ordered Sn<sub>0.5</sub>Si<sub>0.5</sub>O<sub>2</sub> (space group Cmmm) | rigid-ion Morse (force field) | lowest optical phonon frequency at Γ (imaginary shown as negative) -217.5 cm-1
cubic BaTiO<sub>3</sub> (space group Pm-3m), -0.8% biaxial strain in the (001) plane | PET-MAD-S 1.6 (machine-learned potential) | lowest optical phonon frequency at Γ (imaginary shown as negative) -225.3 cm-1
B<sub>6</sub>P (space group R-3m), at 3 GPa | PET-OMat-S (machine-learned potential) | lowest optical phonon frequency at Γ (imaginary shown as negative) 332.8 cm-1
NaCl-type HfC, -2.4% biaxial strain in the (001) plane | RPBE | lowest optical phonon frequency at Γ (imaginary shown as negative) 386.7 cm-1
rhombohedral Sb (space group R-3m) | PET-OMAD-S (machine-learned potential) | lowest optical phonon frequency at Γ (imaginary shown as negative) 92.23 cm-1
ordered AlP<sub>0.5</sub>As<sub>0.5</sub> (space group R3m), -0.5% biaxial strain in the (0001) plane | GGA-PBEsol | lowest optical phonon frequency at Γ (imaginary shown as negative) 84.87 cm-1 | mean electronic dielectric constant ε<sub>∞</sub> 8.883
CoPtGeSi (space group Pmn2<sub>1</sub>) | SevenNet-0 (machine-learned potential) | lowest optical phonon frequency at Γ (imaginary shown as negative) 55.88 cm-1
half-Heusler ScPtSb | AM05 | lowest optical phonon frequency at Γ (imaginary shown as negative) 157.8 cm-1
HFeSe2 (space group Pnnm) | PET-OMat-S (machine-learned potential) | lowest optical phonon frequency at Γ (imaginary shown as negative) 134.9 cm-1
MgPb (space group P4/mmm) | GGA-PBE | lowest optical phonon frequency at Γ (imaginary shown as negative) 135.3 cm-1
2H-SiC (space group P6<sub>3</sub>mc), +1.5% biaxial strain in the (0001) plane, other dimensions held | Vashishta (force field) | lowest optical phonon frequency at Γ (imaginary shown as negative) 265.6 cm-1
Au3InPd4 (space group P-3m1) | PET-MAD-S 1.6 (machine-learned potential) | lowest optical phonon frequency at Γ (imaginary shown as negative) 31.44 cm-1
In<sub>2</sub>WO<sub>6</sub> (space group P4<sub>2</sub>/mnm) | PET-MAD-S 1.6 (machine-learned potential) | lowest optical phonon frequency at Γ (imaginary shown as negative) 68.53 cm-1
AuAgPb<sub>2</sub> (space group Fm-3m) | MACE-MPA-0 (machine-learned potential) | lowest optical phonon frequency at Γ (imaginary shown as negative) 43.82 cm-1
Al3BP4 (space group P-43m) | r2SCAN+D4 | lowest optical phonon frequency at Γ (imaginary shown as negative) 166.6 cm-1 | mean electronic dielectric constant ε<sub>∞</sub> 8.329
Cs<sub>2</sub>CuAlI<sub>6</sub> (space group Fm-3m) | r²SCAN | lowest optical phonon frequency at Γ (imaginary shown as negative) -52.02 cm-1
Ge<sub>7</sub>C (space group Pmn2<sub>1</sub>) | PET-OMAD-S (machine-learned potential) | lowest optical phonon frequency at Γ (imaginary shown as negative) 41.74 cm-1
ordered HfSe<sub>1.75</sub>Te<sub>0.25</sub> (space group Cm) | optB88-vdW | lowest optical phonon frequency at Γ (imaginary shown as negative) 58.25 cm-1
Te<sub>3</sub>MoO<sub>12</sub> (space group P4/m) | MACE-MPA-0 (machine-learned potential) | lowest optical phonon frequency at Γ (imaginary shown as negative) -140.9 cm-1
MoSSe (space group P-6m2) | MACE-MPA-0+D3(BJ) (machine-learned potential) | lowest optical phonon frequency at Γ (imaginary shown as negative) 20.83 cm-1
1T-HfS<sub>2</sub> (space group P-3m1) | PBE+D3(BJ) | lowest optical phonon frequency at Γ (imaginary shown as negative) 151.4 cm-1
ordered SnSe<sub>0.5</sub>Te<sub>0.5</sub> (space group R-3m), at 3 GPa | GGA-PBE | lowest optical phonon frequency at Γ (imaginary shown as negative) 32.89 cm-1
TiNbCSi (space group R3m) | PET-OMat-S (machine-learned potential) | lowest optical phonon frequency at Γ (imaginary shown as negative) 162.7 cm-1
TiRe (space group Cmmm) | DFT-LDA | lowest optical phonon frequency at Γ (imaginary shown as negative) 217.4 cm-1